Simulation summary

BeHg4Te5 (space group Cm), (010) surface, 4.5 Å film
functional: HSE06
electron affinity (EA): 3.34 eV

PbAt<sub>2</sub> (space group R-3m), ultrathin sheet, 1 layer thick
functional: LDA
electron affinity (EA): 4.24 eV

B4P2AsSb (space group R3m), (11-20) surface, 8.4 Å film
functional: HISS
electron affinity (EA): 4.43 eV

HgIn4P4S (space group R3m), (11-20) surface, 4.2 Å film
functional: HLE17
electron affinity (EA): 4.29 eV